Simulation summary

wurtzite zinc oxide, K at the Zn position, charge 0, spin 1/2, about Cs symmetry, nucleus: Zn with 4 O at 1.96 to 1.99 Å, 3.34 Å from the atom with the most spin, mean of 2 alike / DD-PBE0 on HSE06 geometries (remark: the sign means little, as η is near 1) / zinc-67 nuclear quadrupole coupling constant (NQCC) 4.41 MHz